Computed values

At the DFT (r2SCAN) level, Ni at the Σ3 (112)[1-10] symmetric tilt grain boundary in fcc Cu (substituting for Cu 2.5 Å from the boundary plane, one solute atom per 0.63 nm²) (remark: this method missed its lab check) shows a segregation energy ΔE_seg from a bulk Cu substitutional site (negative if bound) of 0.05 eV. According to DFT (r2SCAN), Cl at the coincidence interface of Cu(111) with Ti-terminated TiN(111) (one solute atom per 0.66 nm², matched at 4:3 surface cells, rotated by 30°, TiN strained by -2.4% and -2.4%) (remark: not checked against measurements; an idealized interface, with no sites tried inside the TiN) has an impurity segregation energy from substitutional solution in bulk copper, energetically most favourable site (negative if bound) of -1.07 eV. At the DFT (r2SCAN) level, Pt at the coincidence interface of Cu(111) with bcc Ta(110) (substituting on the most compressed Cu site, one solute atom per 0.78 nm², matched at 14:10 surface cells, rotated by 10.2°, Ta strained by 3.1% and -2.7%) (remark: not checked against measurements; an idealized interface, with no sites tried inside the Ta) shows a segregation energy ΔE_seg from a bulk Cu substitutional site (negative if bound) of 0.11 eV. At the DFT (r2SCAN) level, Co at the Cu(111)/TaN(0001) coincidence interface with Ta-terminated WC-type TaN (1 solute per 0.66 nm², 4:3 surface unit cell match, twist angle 30°, TaN strain -0.6% and -0.6%) (remark: not checked against measurements; an idealized interface, with no sites tried inside the TaN) shows an impurity segregation energy from substitutional solution in bulk copper, energetically most favourable site (negative if bound) of -0.30 eV. According to DFT (r2SCAN), titanium at the coincidence interface joining the (111) face of copper to the tantalum-terminated (0001) face of trigonal Ta₂N (most compressed Cu site, solute density 1/0.72 nm⁻², coincidence cell 13:9, twist 13.9°, ε(Ta₂N) = -1.2%, -1.2%) (remark: not checked against measurements; an idealized interface, with no sites tried inside the Ta2N) has a segregation energy ΔE_seg from a bulk Cu substitutional site (negative if bound) of -0.01 eV. According to DFT (r2SCAN), Cr at the Cu/α-Al₂O₃ coincidence phase boundary, (111) plane of Cu against the O-terminated (0001) plane of α-Al₂O₃ (most compressed Cu site, solute density 1/0.72 nm⁻², coincidence cell 13:4, twist 13.9°, ε(Al₂O₃) = -4.2%, -4.2%) (remark: not checked against measurements; an idealized interface, with no sites tried inside the Al2O3; a lower, rearranged form isn't counted; the host has moments that may be an artifact) has a segregation energy ΔE_seg from a bulk Cu substitutional site (negative if bound) of -3.49 eV. According to DFT-PBEsol, Cl at the Cu(111)/N-terminated wurtzite AlN(0001̄) coincidence interface (1 solute per 0.72 nm², 13:9 surface unit cell match, twist angle 13.9°, AlN strain -2.2% and -2.2%) (remark: not checked against measurements; an idealized interface, with no sites tried inside the AlN) has an impurity segregation energy from substitutional solution in bulk copper, energetically most favourable site (negative if bound) of -1.41 eV. At the DFT (r2SCAN) level, In at the metal/ceramic-type coincidence boundary joining Cu(111) to the Si-terminated (111) face of 3C-SiC (1 solute per 0.72 nm², 13:9 surface unit cell match, twist angle 13.9°, SiC strain -1.4% and -1.4%) (remark: not checked against measurements; an idealized interface, with no sites tried inside the SiC) shows an impurity segregation energy from substitutional solution in bulk copper, energetically most favourable site (negative if bound) of -0.06 eV.